Calculated properties

## Y-Cr-Pt compound YCrPt6 in #123
DFT-LDA results
volume: 15.3 Å³/atom

## C2 N4 O1 Sc2 in #15
DFT (PBEsol) results
mean electron effective mass: 1.93 m_e

## CoAg4Al3 in R3m, spins ferromagnetic
DFT (PBEsol) results
lattice constant a: 2.845 Å
lattice constant c: 52.13 Å
density: 7.789 g/cm³
mean distance to the nearest neighbour: 2.652 Å

## ordered Cd0.2Mg0.8Se0.4Te0.6 in #12, pressure: 1.5 GPa
HSEsol results
calculated band gap: 1.06 eV

## In7Te10 in R32, at 4.5 GPa
r2SCAN meta-GGA results
mean electron effective mass: 0.37 m_e

## BaCaZnP2 in Cmc21
AM05 results
hole mass (harmonic mean over directions): 0.334 m_e

## Cr-Al compound CrAl3 in #139
PET-OMat-S (machine-learned potential) results
shear modulus (Hill average): 82.07 GPa
Young's modulus (Hill average): 196.7 GPa
Poisson's ratio (Hill average): 0.198
longitudinal speed of sound in a polycrystal: 7.566 km/s
transverse speed of sound in a polycrystal: 4.641 km/s
elastic Debye temperature: 625.7 K

## Nb-Ru-In compound Nb3Ru4In in #166, (0001) in-plane biaxial strain of +1.5%, no out-of-plane cell relaxation
DFT (PBEsol) results
calculated band gap: 0.00 eV